Computed values

r²SCAN gives an O atom (bonded to 3 In and 1 Ga; 3.79 Å from the defect) at interstitial H (charge -1; as a hydroxyl; nearest metals Zn at 2.3 Å, Ga at 2.5 Å, Zn at 2.8 Å, Ga at 2.9 Å and Ga at 3.2 Å) in amorphous InGaZnO4 (remark: not checked against measurements; a learned potential made the glass; it may ionize in a larger cell; metals trap two of the electrons, and in HSE06 such forms are almost never as stable as charge +1; includes a lasting rearrangement of the glass; without the cell's charged background, about 0.2 eV higher per unit of positive charge; with the core hole its sign may differ) an O 1s XPS binding energy shift (initial-state approximation) referenced to the mean of all O sites in the defect-free film of -0.07 eV and an initial-state oxygen 1s core-electron binding energy minus that of the same atom without the defect of -0.27 eV.